DFT results

HSE06 with independent particles gives GaSbSe [#62] (wavelength: 850) an ε∞ (HSE06-IPA) of 10.44.
HSE06 with independent particles gives MnSc2Se2S2 [#8] an ε∞ (HSE06-IPA) of 6.92 and a linear absorption coefficient at a wavelength of 248 nm from HSE06 hybrid-functional bands of 66.96 per μm.
HSE06 with independent particles predicts that Al4GeSiTe2 [#82] has an ε∞ (HSE06-IPA) of 9.12 and a linear absorption coefficient at a wavelength of 248 nm from HSE06 hybrid-functional bands of 141.45 per μm.